Simulation summary

At the r²SCAN level, a two-dimensional crystal of WTiTeSe3 (remark: doubtful: it includes the strain energy of another functional's geometry) shows an E_mix (reference: WTiTe4 and WTiSe4 sheets of the same type) of -8.517 meV per atom.